r²SCAN+rVV10 gives TiVSi in P4/nmm (+2% uniaxial strain along [100], other dimensions held) a density of states within about 0.2 eV of the Fermi level of 0.528 states/eV per atom. HSE06 hybrid DFT gives monoclinic Al3 V2 in C2/m a lowest optical phonon at the zone centre (negative if imaginary) of 192.2 cm⁻¹. DFT-LDA predicts that trigonal I2 Sn1 in P3m1 has a volume of 38 Å³/atom. evGW0@PBEsol predicts that Ba4BiTaO8 in Cmmm has a computed band gap of 2.9 eV.